We ran rev-vdW-DF2 on Au2AgInSn4 (P2/m) (on the lattice of Au2CuInSn4) and found that its DOS near E_F (about ±0.2 eV) is 0.433 states/eV per atom.
When WMo3Se2Te6 (P3m1) (+2.4% biaxial strain in the (0001) plane) is calculated with HSE06@PBE (remark: doubtful: the step to a band edge, which was taken from another method's bands, may not hold here), the theoretical energy gap is 0.55 eV.
When ordered Al0.5Ga0.5P0.75As0.25 (Pm) is calculated with PET-MAD-S 1.6 (machine-learned potential), the atomic volume is 21.0 Å3/atom.
When osbornite (titanium mononitride) is calculated with DFT (PBEsol), the ΔE_f is -1.96 eV atom⁻¹. Measurements on it find a formation enthalpy of -336 kJ/mol (NaCl type, 298 K).